Computed values

| formula | symmetry | case | theory | remark | result |
|---|---|---|---|---|---|
| NdAc7O8Te4 | P21/m | - | DFT-r2SCAN | - | shear modulus 34 GPa; modulus of elasticity 86 GPa |
| ZnSnSiO5 | Pnnm | - | DFT-r2SCAN | - | volume per atom 13 Å3/atom |
| boron monosulfide (BS) | R3m, rhombohedral | interstitial H | the study of a defect (r2SCAN+rVV10, against HSE06's band edges) | - | defect formation energy at mid-gap under the most favorable growth conditions 2.66 eV |
| KLa3SnTe3 | P21/m, monoclinic | (001) surface | r2SCAN+rVV10 | - | IP 1.5 eV |
| Fe3Al2Si3O12 | Cc | - | r2SCAN+U | the magnetic order is undecided | maximum magnetic moment on an individual atom 3.56 μ_B; μ0M 0.00 T; ferromagnetic stabilization energy relative to the lowest competing magnetic order -2 meV per magnetic atom |
| Rb4Sr2ZrNbO7N | Pc, monoclinic | - | an estimate of Ce³⁺'s light (r2SCAN+U ΔSCF and a learned potential's force constants, scaled to measurement) | - | predicted energy of the 5d–4f luminescence of Ce³⁺ 1.77 eV |
| CaBi2MgCdI2Br10 | C2, monoclinic | Pb-for-Bi substitution | the study of a defect (r2SCAN+rVV10, along one configuration coordinate) | - | room-temperature linewidth of the acceptor emission band 0.39 eV; total Huang-Rhys (HR) factor of the defect centre 31.3 |
| Sc5Zr2WN8 | C2/m, monoclinic | (100) surface, sites: 2 | RPA, on RPBE's structures | - | CO adsorption energy (RPA) -1.42 eV |